Simulation summary

| Formula | Space group | System | Theory | Remark | Result |
|---|---|---|---|---|---|
| Ga8BiSe7 | Aem2, no. 39 | well-separated dopants | HSE06+D3(BJ) | - | computed energy separation between the highest filled and lowest empty states 0.000 eV |
| β-MoSi2 | - | vanadium-for-Si substitution, site fraction 1/18 | hybrid DFT (HSE06) | doubtful: the moment doesn't fit the electron count, so bands are partly filled on this k-mesh | computed energy separation between the highest filled and lowest empty states 0.000 eV; net spin magnetization integrated over the cell 1.251 μ_B; maximum local spin moment 1.573 μ_B |
| Cd5ZnSe5Te | Pmm2, no. 25 | Au-for-Cd substitution (site 5 of 5), site fraction 1/10 | DFT-LDA | - | computed energy separation between the highest filled and lowest empty states 0.000 eV |
| ordered In0.75Ga0.25As | R3m, no. 160 | - | DFT (PBEsol) | - | computed energy separation between the highest filled and lowest empty states 0.000 eV |
| double perovskite Ba2InSbO6 | - | Hg-for-In substitution, site fraction 1/4 | DFT-LDA | - | computed energy separation between the highest filled and lowest empty states 0.000 eV |
| Ga4B2As5Sb | P3m1, no. 156 | - | rSCAN | doubtful: the cell isn't fully relaxed | computed energy separation between the highest filled and lowest empty states 0.000 eV |
| YTiSi2O7 | C2, no. 5 | - | DFT (r2SCAN) | - | computed energy separation between the highest filled and lowest empty states 1.067 eV |
| Ga2PSb | P1 | neutral Sb vacancy (site 1 of 3), 24-atom cell | DFT (PBEsol) | - | computed energy separation between the highest filled and lowest empty states 0.000 eV |